DFT results

We ran r²SCAN on Pt₂MgLi (Fm-3m, #225) and found that its shear elastic modulus is 46 GPa and its Young's modulus is 124 GPa.
When Ac₃KGeTe₃ (R3m, #160) is calculated with r²SCAN+rVV10, the shear elastic modulus is 21 GPa and the Young's modulus is 52 GPa.
When Mo₃AlSi₂ON₈H₃ (P3m1, #156) is calculated with r²SCAN+D4, the shear elastic modulus is 54 GPa and the Young's modulus is 139 GPa.
We ran r²SCAN on face-centered cubic Pt and found that its shear elastic modulus is 50 GPa and its Young's modulus is 142 GPa. In experiments on it, the shear modulus is 64 GPa (approximate, depends on sample preparation) and the Young's modulus is 170 GPa (fcc, 293 K).
When CaY2C (R-3m) is calculated with r²SCAN, the shear elastic modulus is 18 GPa and the Young's modulus is 47 GPa.
When GaRh₂Sc (Fm-3m, #225) is calculated with r²SCAN, the shear elastic modulus is 90 GPa and the Young's modulus is 232 GPa.
When Ga₂₄Au₉La₄ (C2/m, #12) is calculated with PBEsol, the shear elastic modulus is 26 GPa and the Young's modulus is 72 GPa.
We ran r²SCAN on Sc2ZrInP2S2 (R-3m) and found that its shear elastic modulus is 43 GPa and its Young's modulus is 109 GPa.